First-principles data

When Mg3ZnSe3S (Amm2) is calculated with DFT (r2SCAN) (remark: doubtful: it includes the strain energy of another functional's geometry), the excess enthalpy over a mechanical mixture of Cmmm Mg3ZnS4 and Cmmm Mg3ZnSe4 is 6.767 meV per atom. When Mg3ZnSe2S2 (Cmmm) is calculated with PET-OMAD-S (machine-learned potential) (remark: doubtful: the cell and its end members may not have kept one structure), the excess enthalpy over a mechanical mixture of Cmmm Mg3ZnS4 and Cmmm Mg3ZnSe4 is 27.04 meV per atom.